crystal, case, theory, C-H distance in the transition state (breaking bond) [Å], H-O distance in the transition state (forming bond) [Å], magnitude of the transition state's imaginary frequency (rigid slab) [cm-1], net Bader charge on the adsorbate in the transition state [e], zero-point correction to the forward barrier [eV]
the reaction Rh(hfac)(CO)2* + O* → Rh(CF3C(O)CC(CF3)O)(CO)2* + OH* on Rh(111), hfac: hexafluoroacetylacetonate, rev-vdW-DF2, 1.53, 1.18, 1321, -1.44, -0.17